Simulation summary

PET-MAD-S 1.6 (machine-learned potential) predicts that TiTaAl<sub>6</sub> [Cmmm] ((001) biaxial strain, ε = -2%) has an energy relative to the unstrained cell of 11.67 meV/atom and a mean in-plane stress, positive in tension of -6.355 GPa.
PET-MAD-S 1.6 (machine-learned potential) predicts that In3GaS4 [I-42m] (remark: without LO-TO splitting) has a highest zone-center phonon frequency of 357 cm-1.